Computed values

1. Si–N bond cleavage by HF together with H3O⁺ in the silicon nitride cluster model Si(NH2)F2-NHSiH3 in aqueous solution, associative reaction path, 1 M etchant as a preformed complex, 3 added explicit waters: ωB97M-V/SMD//B3LYP-D4 (remark: this method missed its lab check) ΔEel(separated reactants → reactant complex) -49.5 kJ mol⁻¹, E_elec rel. to isolated reactants (TS1, Si-O formation/H transfer) -49.3 kJ mol⁻¹, electronic energy of the first intermediate (adduct) relative to the separated reactants -94.0 kJ mol⁻¹, electronic energy of the second saddle point (3 H transferred) relative to the separated-reactant asymptote -91.2 kJ mol⁻¹, Eel(INT2, adduct) − Eel(separated reactants) -100.5 kJ mol⁻¹, ΔE(TS3, H transfer) relative to isolated reactants -89.7 kJ mol⁻¹
2. GaAs (F-43m), interstitial Li at the extrinsic stacking fault on (111), charge +1, relative to its lowest site in the bulk on the polar fault's lower-energy side: HSE06 on r2SCAN geometries (VASP) (remark: not checked against measurements; uncertain by about 0.005 eV from the potential step across the fault) site energy at 0.4 Å from the fault center toward the cation face, next to 4 As -0.022 eV
3. InGaZnO4 (indium gallium zinc oxide) (P2/m, No. 10), H–Zn complex (H_i–Zn_Ga), Ga and Zn ordered in rows, charge +1, spin 1/2, about C1 symmetry, nucleus: In with 6 O at 2.15 to 2.24 Å, 4.66 Å from the atom with the most spin: HSE (remark: the isotropic part lacks core polarization) isotropic part of the ¹¹⁵In hyperfine interaction -23.8 MHz, ¹¹⁵In anisotropic HF coupling A_aniso (A∥ = A_iso + 2A_aniso) 0.48 MHz
4. clean RuAl(110) surface, surface Ru atom (bonded to 6 Al and 4 Ru, and to Cl of the adsorbate; 0.1 Å above the adsorbate-free surface's top heavy atom; one of 2 alike) beside intact adsorbed SiMe2Cl2, θ = 1.00 nm⁻²: r2SCAN ΔSCF on r2SCAN+rVV10 geometries (remark: its lab check passed, but had no case like this; its calibration, in a metal, may not carry over; at best metastable, as a reacted form is lower) Ru 3d5/2 BE (vs. EF, one-point calibration to experiment) 278.66 eV
5. amorphous 2:1:1 indium-gallium-zinc oxide, O atom (bonded to 3 In; 2.84 Å from the defect) at interstitial H (charge -1; as H on metal; nearest metals In at 1.9 Å, In at 2.0 Å, Ga at 3.2 Å, Ga at 3.3 Å and In at 3.3 Å): HSE06 on r2SCAN geometries (remark: such values missed their lab check; a learned potential made the glass; usually not the lowest form at this charge) ¹⁷O quadrupole coupling constant (C_Q) 5.54 MHz
6. [InCl3(OH)(H2O)2]⁻(aq), distorted octahedral coordination, spin singlet: ωB97M-V/SMD//B3LYP-D4 with no outer waters In IAO atomic charge 1.21 e, average net charge per Cl ligand from IAO population analysis -0.60 e, q_IAO(OH ligand) -0.66 e, mean IAO fragment charge per aquo ligand 0.12 e, q_IAO(most positive H) 0.428 e
7. Ga + As system (two neutral atoms in free space), lowest state found, referenced to the free atoms: scalar-relativistic Hartree-Fock (remark: not checked against measurements) energy relative to the separated atoms at R = 1.2 Å 42.89 eV, energy relative to the separated atoms at R = 1.3 Å 28.16 eV, energy relative to the separated atoms at R = 1.4 Å 18.60 eV, energy relative to the separated atoms at R = 1.5 Å 12.25 eV, energy relative to the separated atoms at R = 1.6 Å 8.033 eV, energy relative to the separated atoms at R = 1.8 Å 2.987 eV
8. the reaction SiHI* → SiH* + I* on Si-terminated tetragonal MoSi2(112): harmonic transition-state theory on r2SCAN+rVV10//rev-vdW-DF2 (remark: the same calculation in rev-vdW-DF2 missed its lab check on barriers; the surface itself rearranges) log10 kf(200 °C) in s⁻¹ 11.0, log10 kf(300 °C) in s⁻¹ 11.4, log10 kf(400 °C) in s⁻¹ 11.6, log10 of the backward rate constant in site⁻¹ s⁻¹ at 300 °C and unit coverages 7.7
9. amorphous SiN:H network in which H makes up 20% of the atoms (Si44N62H26 cell), reaction Si-H + NH3 → Si-NH2 + H2 of one molecule with one Si-H bond, one 1.48 Å bond taken as typical, bond lengths at the attacked Si: 1.48 Å to H and 1.71, 1.75, 1.75 Å to N, outgoing H attached to 1 Si: transition-state theory on r2SCAN+rVV10 (remark: not checked against measurements; the glass is a bond-switching model; the highest of 2 saddles; rough, as the saddle's unstable mode wasn't resolved; no tunnelling or back reaction) log10 of the frequency factor in s⁻¹ at 25 °C, zero-point term included 12.0, log10 of the first-order rate constant in s⁻¹ at 400 °C for a molecule adjacent to the bond -3.0, decadic logarithm of the rate in s⁻¹, normalised per bond, with the dissolved molecules in equilibrium with 1 bar of gas at 400 °C -10.7, log10 of the frequency factor in s⁻¹ at 400 °C, zero-point term included 11.8, log10 of the first-order rate constant in s⁻¹ at 900 °C for a molecule adjacent to the bond 3.1, decadic logarithm of the rate in s⁻¹, normalised per bond, with the dissolved molecules in equilibrium with 1 bar of gas at 900 °C -4.5
10. ferroelectric LiNbO3 (R3c), P on O's site: HSE (remark: an unsure finite-size correction; the host's gap is unsure; not checked against measurements) E(+5/+3) - E_VBM 3.18 eV, E_CBM - E(+5/+3) 2.05 eV
11. solid Zn(tmeda)Cl2, molecular solid crystallizing in P21/c, primitive cell containing 4 formula units: rev-vdW-DF2 average length of the Zn–Cl bonds 2.230 Å, average length of the Zn–N bonds 2.114 Å, closest approach of chlorine and hydrogen atoms in different molecules 2.70 Å, shortest H···H contact between neighboring molecules 2.25 Å, closest approach of chlorine and carbon atoms in different molecules 3.57 Å
12. an O vacancy in amorphous In-Ga-Zn oxide (In:Ga:Zn = 3:1:2), 168-atom sample no. 6: HISS (remark: a learned potential made the glass; not checked against measurements; corrected for the glass's own relaxation) E_CBM − ε(+2/0), each charge state in its own ground-state site -0.16 eV